r²SCAN gives Ta2MnB2 (P4/mbm) a ρ of 13.01 g/cm³, an E_hull (compound itself excluded from the hull) of 10 meV/atom, a cohesive energy of 7.00 eV/atom and an electronic density of states at the Fermi level N(EF) of 0.41 per eV per atom.

r2SCAN+U+rVV10 predicts that orthorhombic CrNbO5 (#57) has a formation energy per atom of -2.37 eV/atom.

a study of an altermagnet's splitting in HSE06 (with r2SCAN+U's k-mesh correction) gives Mn2SiO4 (Pnma) (remark: from a coarse k-mesh) a HSE06 mean altermagnetic band splitting of 0.019 eV.

r2SCAN+rVV10 gives monoclinic CrGa2ScSe6 (#8) (remark: the magnetic order is undecided) a maximum local magnetic moment of 2.93 Bohr magnetons, a net magnetization of 0.15 T and an energy gain of the FM state over the most stable alternative spin configuration of 0.0 meV per magnetic atom.

r²SCAN predicts that orthorhombic AlB4Cr4 (#71) has a maximum local magnetic moment of 0.63 Bohr magnetons, a net magnetization of 0.00 T, an absolute value of the spin polarization at EF of 0.00 % and an energy gain of the FM state over the most stable alternative spin configuration of -4.8 meV per magnetic atom.

r²SCAN predicts that hexagonal Ga2Si (#194) has a volume per atom of 21.1 Å^3/atom.

r²SCAN predicts that monoclinic Dy2MgS4 (#12) has a shear modulus G of 33 GPa and an elastic modulus (E) of 86 GPa.

r2SCAN+U predicts that monoclinic Cu2O3V (#12) has a volume per atom of 11.2 Å^3/atom.

r2SCAN+rVV10 gives monoclinic As3CoCr2V (#12) an E_hull (compound itself excluded from the hull) of 89 meV/atom, a cohesive energy of 4.15 eV/atom and an electronic density of states at the Fermi level N(EF) of 0.35 per eV per atom.

r²SCAN predicts that tetragonal Ba2FeN3Sr (#129) has a magnetization M of 0.01 μB/atom.

PBEsol+DMFT at 600 K with a fixed double counting predicts that trigonal GaNiS2 (#164) (double counting: fixed, bands: pbesol, kelvin: 600) has a magnetic-ion contribution to the states at the poorer edge of the DMFT gap (0 if there is no gap or a wide band sets it) of 0.00 %.

r²SCAN predicts that monoclinic O5Y4 (#12) has a formation energy per atom of -3.52 eV/atom.

r²SCAN predicts that Ag4RuO5 (P-1) has a formation energy per atom of -0.46 eV/atom.

r²SCAN gives NiGe (P213) a ρ of 8.56 g/cm³, a cohesive energy of 4.35 eV/atom and an electronic density of states at the Fermi level N(EF) of 0.244 per eV per atom.

When MoO5V (P4/n) is measured, the optical gap is 0.9 eV (direct allowed extrapolation, lower of two edges, photoacoustic spectroscopy). HSE gives orthorhombic MoO5V (#31) a calculated direct band gap of 1.75 eV.

HSE predicts that cubic AgBa2NbO6 (#225) has a volume per atom of 14.0 Å^3/atom.

r²SCAN predicts that triclinic Al7BBe4O16 (#1) has a ρ of 3.68 g/cm³, an E_hull (compound itself excluded from the hull) of 35 meV/atom and a cohesive energy of 6.41 eV/atom.

r²SCAN predicts that the (111) surface of ZrTc (Pm-3m) has a surface energy per unit area of 2.51 J m⁻².

Experimentally, P2Sr3 (phase not stated) has a formation enthalpy of -152 kcal/mol (298 K). r²SCAN predicts that orthorhombic P2Sr3 (#62) (spin polarization neglected) has a formation energy per atom of -1.27 eV/atom.

r²SCAN gives rhombohedral CrInO3 (#161) an altermagnetic (AM) stabilisation energy ΔE = min(E_non-AM) − min(EAM) of -5.6 meV per magnetic atom.

r2SCAN+rVV10 predicts that trigonal AsLa4O2 (#156) (remark: the magnetic order is undecided) has a maximum local magnetic moment of 0.42 Bohr magnetons, a net magnetization of 0.06 T, an absolute value of the spin polarization at EF of 92 % and an energy gain of the FM state over the most stable alternative spin configuration of 1 meV per magnetic atom.

r2SCAN+rVV10 gives orthorhombic BrHV (#59) a shear modulus G of 18 GPa and an elastic modulus (E) of 46 GPa.

r2SCAN+rVV10 predicts that trigonal CoHf2Se6 (#164) has a volume per atom of 23.0 Å^3/atom.

r2SCAN+rVV10 gives monoclinic CCu2Se3 (#3) a formation energy per atom of -0.03 eV/atom.

r2SCAN+rVV10 gives CsGa3Te8Cl12 (R32) a volume per atom of 35.0 Å^3/atom.

r2SCAN+rVV10 predicts that tetragonal BiCrMg2 (#129) has a magnetization M of 0.00 μB/atom.

r2SCAN+rVV10 gives tetragonal Al8CoFe4NiPd2 (#139) a ρ of 6.38 g/cm³, an E_hull (compound itself excluded from the hull) of 28 meV/atom, a cohesive energy of 4.75 eV/atom and an electronic density of states at the Fermi level N(EF) of 0.27 per eV per atom.

r²SCAN gives tetragonal B2CoMg2Rh5 (#127) a shear modulus G of 92 GPa and an elastic modulus (E) of 240 GPa.

the learned potential PET-MAD, at its own relaxed structure and not DFT's predicts that monoclinic Ag2O5PtZr (#12) has a volume after relaxation with a machine learning potential of 13.03 Å^3/atom, a MLIP formation energy (MLIP-relaxed structures) of -1.413 eV/atom and a MLIP energy above competing phases (MLIP-relaxed structures) of 111 meV/atom.

Measurements on Si2W (P6222) find a density of 10.12 g/cm³ (CrSi2 type (C40), X-ray density). r²SCAN predicts that hexagonal Si2W has a ρ of 9.96 g/cm³, an E_hull (compound itself excluded from the hull) of 72 meV/atom and a cohesive energy of 6.01 eV/atom.

r2SCAN+rVV10 predicts that tetragonal Bi2S5 (#79) has a volume per atom of 28.8 Å^3/atom.

PBEsol+DMFT at 600 K with a fixed double counting predicts that hexagonal Nb3Se6TaTe2Ti (#194) (double counting: fixed, kelvin: 600) has a magnetic-ion contribution to the states at the poorer edge of the DMFT gap (0 if there is no gap or a wide band sets it) of 0.00 %.